Calculated properties

Q: What does DFT (r2SCAN) give for Tc5ZnGa3Si6 (P-1, No. 2)?
A: The calculated energy gap is 0.5 eV.

Task: estimate the DFT (r2SCAN) result for YbAlB4 (Pbam, No. 55).
Answer: volumetric mass density 6.80 g cm⁻³, ΔE vs. competing phases -19 meV per atom, cohesive energy of the solid 5.57 eV per atom and density of states at the Fermi level 0.31 per eV per atom

Q: What does DFT (r2SCAN) give for BaHS(BH4) (Cm, No. 8)?
A: The ΔE_f is -0.6 eV per atom.

Task: estimate the r2SCAN with independent particles and HSE06's gap, at 589 nm result for NaSbSCl2 (Cmcm, No. 63) (gap: HSE06, wavelength: 589, thickness: 500).
Answer: real part of the refractive index at 589 nm (provided the direct gap exceeds the photon energy) 2.00 and optical birefringence at λ = 589 nm (provided ħω is below the direct bandgap) 0.257

Task: estimate the hybrid DFT (HSE06) result for RbBaLuF6 (P312, No. 149).
Answer: calculated energy gap 8.3 eV

Q: What does an independent-particle absorption spectrum (r2SCAN, shifted to HSE06's gap) give for Cs2TeO3 (P-3, No. 147)?
A: The high-frequency dielectric constant ε_∞ in the independent-particle approximation is 2.98, the Abbe number (ν_d) is 30.8, the polarization anisotropy of the absorption onset is 0.15 eV, the optical absorption coefficient α at 240 nm is 28.42 per μm and the calculated optical absorption edge minus bandgap is 0.12 eV.

Task: estimate the DFT (r2SCAN) result for β-Li3PO4.
Answer: hydrostatic charge constant (d_h) 0.2 pC/N, minimum principal strain per unit electric field along the polar axis -3.3 pC/N, max. piezoelectric shear coefficient d_shear 8.2 pC/N and maximum thickness-shear electromechanical coupling coefficient k² 6.7 %

Task: estimate the a learned potential, harmonic, on a structure that the potential relaxed and DFT didn't result for Na3PO4 (P21212).
Answer: MLIP-predicted lowest ω_opt(Γ) (< 0 if imaginary) 50 cm-1, maximum phonon frequency at Γ from a machine-learned interatomic potential (no NAC) 1103 cm-1, lowest phonon frequency at cell-doubling wavevectors from a machine-learning potential (negative if imaginary) -70 cm-1, largest imaginary phonon frequency from a machine-learning potential (given as negative, 0 if none) -70 cm-1 and phonon ω_max (MLIP) 1127 cm-1

Task: estimate the hybrid DFT (HSE06) result for Cs2PtCl4F (P4/mmm, No. 123).
Answer: calculated energy gap 1.8 eV

Q: What does DFT (r2SCAN) give for Ba4ZnSn2WO12 (P4/mmm, No. 123)?
A: The calculated energy gap is 1.8 eV.

Task: estimate the r2SCAN+rVV10 result for Ba2SnSb2 (Immm).
Answer: volumetric mass density 5.93 g cm⁻³, ΔE vs. competing phases 36 meV per atom, cohesive energy of the solid 3.66 eV per atom and density of states at the Fermi level 0.40 per eV per atom

Q: What does DFT (r2SCAN) give for Ti2CSb (P63/mmc, No. 194)?
A: The ρ_ph(300 K) along the best-conducting direction (r2SCAN) is 22.47 micro-ohm cm, the r2SCAN electrical resistivity anisotropy ratio (max/min) is 2.07, the phonon-limited resistivity at 77 K from the Ziman formula (r2SCAN) is 3.70 micro-ohm cm, the r2SCAN phonon-limited TCR at 300 K is 0.39 % per K, the Drude scattering time τ at 300 K is 7.5 fs and the r2SCAN plasma frequency is 4.89 eV.

Q: What does r2SCAN, of the electrons alone, at long wavelengths give for LiLa2VO6 (P21/c, No. 14)?
A: The refractive index is 2.353 and the n_max − n_min is 0.020.

Task: estimate the r2SCAN+rVV10 result for MnSbO4 (Cmmm, No. 65).
Answer: conduction-band density of states effective mass 13.04 m₀, m*_e along the lightest axis 3.10 m₀, electron effective mass in the heaviest direction 19.54 m₀, energy of the next band above the CBM at the same k-point, relative to the CBM 1.21 eV, m*_DOS,h 10.77 m₀ and lowest hole effective mass in any crystal direction 2.07 m₀

Task: estimate the Boltzmann equation in PET-OMAD (on a structure that the potential relaxed and DFT didn't) result for ScSiAsSe2 (Pmn21, No. 31) (temperature: 300).
Answer: κ-weighted median phonon MFP (MLIP, BTE, 300 K) 32.6 nm

Task: estimate the r2SCAN+rVV10 result for NbBr5 (P-1, No. 2).
Answer: ΔE_f -1.0 eV per atom
In the lab, NbBr5 (phase not stated) shows a formation enthalpy of -135.2 kcal/mol.

Task: estimate the DFT (r2SCAN) result for Tl2Sb (Pnma, No. 62) (non-spin-polarized).
Answer: ΔE_f 0.0 eV per atom

Task: estimate the DFT (r2SCAN) result for Y5HfCu6Si6 (P-31m, No. 162).
Answer: spectral width of the hyperbolic region 0.00 eV, chroma 20, L* 72, a* 13, b* 15 and minimum plasma energy over polarizations 2.51 eV

Q: What does PBEsol, for the best-conducting or the mean polarisation give for Ni2P (Fm-3m, No. 225) (wavelength: 633, thickness: 10) (remark: above a zero of ε1 at 2.09 eV that is too damped to count)?
A: The lowest plasmon energy ħω_p (highest-conductivity or averaged polarization) is 22.15 eV.

Task: estimate the r2SCAN+rVV10 result for Na3Li(SO4)2 (P-3m1).
Answer: volumetric mass density 2.88 g cm⁻³, ΔE vs. competing phases 21 meV per atom and cohesive energy of the solid 4.43 eV per atom

Task: estimate the r2SCAN+rVV10, from the optical spectrum result for BaZnSb2 (P4/nmm, No. 129).
Answer: Drude plasma frequency 4.25 eV

Q: What does r2SCAN+rVV10 give for CH3Cl (Cmc21)?
A: The average volume per atom is 11 Å^3/atom.

Task: estimate the DFT (r2SCAN) result for SrTl2Bi (P4/mmm, No. 123).
Answer: ΔE_f -0.5 eV per atom

Task: estimate the an optimally tuned hybrid (PBE-based) result for MgZnSi2O6 (C2/c).
Answer: tuned SR EXX fraction 35.2 % and spread of the Wannier function used for tuning 0.82 Å²